DFT results

4H-SiC, Mo atom occupying a Si lattice site, 4H phase, k-type Si position, uncharged, 2 unpaired e⁻, defect conc. 1E20/cm3; PBEsol (partly with r2SCAN force constants) + T-matrix and Boltzmann transport (remark: the same calculation in r2SCAN missed its lab check; leaves out scattering by the defect's spin or reorientation; from a small supercell, whose images affect the defect strongly); mean phonon-defect scattering rate τ⁻¹ at 2 THz from the mass perturbation V<sub>M</sub> alone: 0.59 ns⁻¹; mean phonon-defect scattering rate τ⁻¹ at 3 THz from the mass perturbation V<sub>M</sub> alone: 4.2 ns⁻¹; mean phonon-defect scattering rate τ⁻¹ at 4 THz from the mass perturbation V<sub>M</sub> alone: 25 ns⁻¹; mean phonon-defect scattering rate τ⁻¹ at 6 THz from the mass perturbation V<sub>M</sub> alone: 300 ns⁻¹; mean phonon-defect scattering rate τ⁻¹ at 8 THz from the mass perturbation V<sub>M</sub> alone: 75 ns⁻¹; mean phonon-defect scattering rate τ⁻¹ at 12 THz from the mass perturbation V<sub>M</sub> alone: 59 ns⁻¹